pair of neutral Ti and Ta atoms in vacuum, pair energy minus the sum of the isolated-atom energies, lowest state found; scalar-relativistic ωB97M-V (remark: not checked against measurements); pair potential V(r) at r = 0.7 Å: 631.2 eV; pair potential V(r) at r = 0.8 Å: 364.3 eV; pair potential V(r) at r = 0.9 Å: 214.4 eV
pair of neutral Si and Pb atoms in vacuum, pair energy minus the sum of the isolated-atom energies, lowest state found; scalar-relativistic Hartree-Fock (remark: not checked against measurements); pair potential V(r) at r = 0.6 Å: 961.7 eV; pair potential V(r) at r = 0.7 Å: 584.2 eV; pair potential V(r) at r = 0.8 Å: 360.8 eV; pair potential V(r) at r = 0.9 Å: 223.9 eV
an isolated pair of neutral O and Zr atoms, lowest electronic state found, relative to the separate atoms; scalar-relativistic PBE0 (remark: not checked against measurements); pair potential V(r) at r = 1 Å: 35.68 eV; pair potential V(r) at r = 1.1 Å: 17.53 eV; pair potential V(r) at r = 1.2 Å: 6.657 eV; pair potential V(r) at r = 1.3 Å: -0.006 eV; pair potential V(r) at r = 1.4 Å: -4.051 eV; pair potential V(r) at r = 1.5 Å: -6.398 eV
isolated neutral Ne–Ne atom pair, pair energy minus the sum of the isolated-atom energies, lowest state found; scalar-relativistic PBE0 (remark: the same calculation in r2SCAN missed its lab check on noble gases' repulsion below 80 eV); pair potential V(r) at r = 0.8 Å: 65.69 eV; pair potential V(r) at r = 0.9 Å: 49.89 eV; pair potential V(r) at r = 1 Å: 35.61 eV; pair potential V(r) at r = 1.1 Å: 23.58 eV; pair potential V(r) at r = 1.2 Å: 15.00 eV; pair potential V(r) at r = 1.3 Å: 9.467 eV
an isolated pair of neutral Sc and Os atoms, lowest electronic state found, relative to the separate atoms; scalar-relativistic MP2 (remark: not checked against measurements; lacks spin-orbit coupling, which matters here); pair potential V(r) at r = 1 Å: 127.5 eV; pair potential V(r) at r = 1.1 Å: 74.77 eV; pair potential V(r) at r = 1.2 Å: 42.41 eV
pair of neutral Sn and La atoms in vacuum, pair energy minus the sum of the isolated-atom energies, lowest state found; scalar-relativistic ωB97M-V (remark: not checked against measurements); pair potential V(r) at r = 1.4 Å: 66.44 eV; pair potential V(r) at r = 1.5 Å: 46.11 eV; pair potential V(r) at r = 1.6 Å: 31.68 eV; pair potential V(r) at r = 1.8 Å: 14.05 eV; pair potential V(r) at r = 2 Å: 5.297 eV; pair potential V(r) at r = 2.2 Å: 0.980 eV
pair of neutral Ru and Tl atoms in vacuum, pair energy minus the sum of the isolated-atom energies, lowest state found; scalar-relativistic Hartree-Fock (remark: not checked against measurements); pair potential V(r) at r = 0.9 Å: 463.4 eV; pair potential V(r) at r = 1 Å: 292.6 eV
pair of neutral Be and Ru atoms in vacuum, pair energy minus the sum of the isolated-atom energies, lowest state found; scalar-relativistic MP2 (remark: not checked against measurements); pair potential V(r) at r = 0.9 Å: 45.81 eV; pair potential V(r) at r = 1 Å: 27.29 eV; pair potential V(r) at r = 1.1 Å: 16.66 eV; pair potential V(r) at r = 1.2 Å: 10.04 eV; pair potential V(r) at r = 1.3 Å: 5.233 eV; pair potential V(r) at r = 1.4 Å: 2.049 eV
pair of neutral Zn and W atoms in vacuum, pair energy minus the sum of the isolated-atom energies, lowest state found; scalar-relativistic MP2 (remark: not checked against measurements; lacks spin-orbit coupling, which matters here; less sure, as one determinant describes the pair poorly); pair potential V(r) at r = 1.6 Å: 12.16 eV
pair of neutral Ca and Ir atoms in vacuum, pair energy minus the sum of the isolated-atom energies, lowest state found; scalar-relativistic ωB97M-V (remark: not checked against measurements); pair potential V(r) at r = 0.3 Å: 8766.7 eV; pair potential V(r) at r = 0.35 Å: 5875.7 eV; pair potential V(r) at r = 0.4 Å: 4042.8 eV; pair potential V(r) at r = 0.45 Å: 2843.1 eV; pair potential V(r) at r = 0.5 Å: 2049.9 eV; pair potential V(r) at r = 0.6 Å: 1137.5 eV
an isolated pair of neutral Ne and Br atoms, lowest electronic state found, relative to the separate atoms; scalar-relativistic Hartree-Fock (remark: not checked against measurements); pair potential V(r) at r = 0.15 Å: 11567.6 eV; pair potential V(r) at r = 0.2 Å: 6737.9 eV; pair potential V(r) at r = 0.25 Å: 4291.7 eV; pair potential V(r) at r = 0.3 Å: 2821.0 eV; pair potential V(r) at r = 0.35 Å: 1918.5 eV; pair potential V(r) at r = 0.4 Å: 1346.7 eV
pair of neutral Fe and Pt atoms in vacuum, pair energy minus the sum of the isolated-atom energies, lowest state found; scalar-relativistic ωB97M-V (remark: not checked against measurements; lacks spin-orbit coupling, which matters here); pair potential V(r) at r = 1 Å: 145.8 eV; pair potential V(r) at r = 1.1 Å: 88.69 eV; pair potential V(r) at r = 1.2 Å: 54.38 eV; pair potential V(r) at r = 1.3 Å: 33.53 eV; pair potential V(r) at r = 1.4 Å: 20.56 eV; pair potential V(r) at r = 1.5 Å: 11.88 eV
pair of neutral Fe and Ir atoms in vacuum, pair energy minus the sum of the isolated-atom energies, lowest state found; scalar-relativistic LDA (remark: not checked against measurements; lacks spin-orbit coupling, which matters here); pair potential V(r) at r = 1 Å: 133.4 eV; pair potential V(r) at r = 1.1 Å: 76.91 eV; pair potential V(r) at r = 1.2 Å: 43.06 eV; pair potential V(r) at r = 1.3 Å: 22.93 eV; pair potential V(r) at r = 1.4 Å: 11.09 eV; pair potential V(r) at r = 1.5 Å: 4.213 eV
an isolated pair of neutral Sc and Ba atoms, lowest electronic state found, relative to the separate atoms; scalar-relativistic r2SCAN (remark: not checked against measurements); pair potential V(r) at r = 0.25 Å: 11690.8 eV; pair potential V(r) at r = 0.3 Å: 7513.2 eV; pair potential V(r) at r = 0.35 Å: 5077.2 eV; pair potential V(r) at r = 0.4 Å: 3579.9 eV; pair potential V(r) at r = 0.45 Å: 2613.3 eV; pair potential V(r) at r = 0.5 Å: 1926.8 eV
an isolated pair of neutral C and Br atoms, lowest electronic state found, relative to the separate atoms; scalar-relativistic PBE0 (remark: not checked against measurements); pair potential V(r) at r = 0.125 Å: 9934.7 eV; pair potential V(r) at r = 0.15 Å: 7156.9 eV; pair potential V(r) at r = 0.2 Å: 4098.9 eV; pair potential V(r) at r = 0.25 Å: 2612.2 eV; pair potential V(r) at r = 0.3 Å: 1790.0 eV; pair potential V(r) at r = 0.35 Å: 1244.4 eV
pair of neutral Br and Mo atoms in vacuum, pair energy minus the sum of the isolated-atom energies, lowest state found; scalar-relativistic MP2 (remark: not checked against measurements); pair potential V(r) at r = 1.6 Å: 11.59 eV; pair potential V(r) at r = 1.8 Å: 2.537 eV; pair potential V(r) at r = 2 Å: -1.473 eV; pair potential V(r) at r = 2.2 Å: -3.021 eV
pair of neutral Ti and Cd atoms in vacuum, pair energy minus the sum of the isolated-atom energies, lowest state found; scalar-relativistic MP2 (remark: not checked against measurements); pair potential V(r) at r = 2.2 Å: 1.511 eV; pair potential V(r) at r = 2.4 Å: 0.707 eV; pair potential V(r) at r = 2.6 Å: 0.382 eV
pair of neutral V and Zr atoms in vacuum, pair energy minus the sum of the isolated-atom energies, lowest state found; scalar-relativistic MP2 (remark: not checked against measurements); pair potential V(r) at r = 0.9 Å: 175.6 eV; pair potential V(r) at r = 1 Å: 105.0 eV; pair potential V(r) at r = 1.1 Å: 61.59 eV; pair potential V(r) at r = 2 Å: -1.333 eV
pair of neutral B and Ca atoms in vacuum, pair energy minus the sum of the isolated-atom energies, lowest state found; scalar-relativistic MP2 (remark: not checked against measurements); pair potential V(r) at r = 0.35 Å: 704.5 eV; pair potential V(r) at r = 0.4 Å: 507.0 eV; pair potential V(r) at r = 0.45 Å: 378.3 eV; pair potential V(r) at r = 0.5 Å: 291.4 eV; pair potential V(r) at r = 0.6 Å: 182.3 eV; pair potential V(r) at r = 0.7 Å: 113.6 eV
pair of neutral Be and Os atoms in vacuum, pair energy minus the sum of the isolated-atom energies, lowest state found; scalar-relativistic Hartree-Fock (remark: not checked against measurements); pair potential V(r) at r = 0.15 Å: 8885.2 eV; pair potential V(r) at r = 0.2 Å: 4893.2 eV; pair potential V(r) at r = 0.25 Å: 2980.4 eV; pair potential V(r) at r = 0.3 Å: 1951.8 eV; pair potential V(r) at r = 0.35 Å: 1332.2 eV; pair potential V(r) at r = 0.4 Å: 931.7 eV
pair of neutral N and Co atoms in vacuum, pair energy minus the sum of the isolated-atom energies, lowest state found; scalar-relativistic CCSD(T) (remark: not checked against measurements); pair potential V(r) at r = 1 Å: 15.98 eV; pair potential V(r) at r = 1.1 Å: 7.550 eV; pair potential V(r) at r = 1.2 Å: 2.551 eV; pair potential V(r) at r = 1.3 Å: -0.230 eV; pair potential V(r) at r = 1.4 Å: -1.561 eV
pair of neutral P and Ar atoms in vacuum, pair energy minus the sum of the isolated-atom energies, lowest state found; scalar-relativistic CCSD(T) (remark: not checked against measurements); pair potential V(r) at r = 0.45 Å: 904.1 eV; pair potential V(r) at r = 0.5 Å: 674.4 eV; pair potential V(r) at r = 0.6 Å: 405.0 eV; pair potential V(r) at r = 0.7 Å: 264.2 eV; pair potential V(r) at r = 0.8 Å: 181.6 eV; pair potential V(r) at r = 0.9 Å: 125.0 eV
an isolated pair of neutral Co and Bi atoms, lowest electronic state found, relative to the separate atoms; scalar-relativistic LDA (remark: not checked against measurements); pair potential V(r) at r = 0.8 Å: 488.7 eV; pair potential V(r) at r = 0.9 Å: 301.6 eV
pair of neutral V and Ru atoms in vacuum, pair energy minus the sum of the isolated-atom energies, lowest state found; scalar-relativistic ωB97M-V (remark: not checked against measurements); pair potential V(r) at r = 0.25 Å: 10364.6 eV; pair potential V(r) at r = 0.3 Å: 6835.8 eV; pair potential V(r) at r = 0.35 Å: 4567.0 eV; pair potential V(r) at r = 0.4 Å: 3184.4 eV; pair potential V(r) at r = 0.45 Å: 2287.7 eV; pair potential V(r) at r = 0.5 Å: 1679.6 eV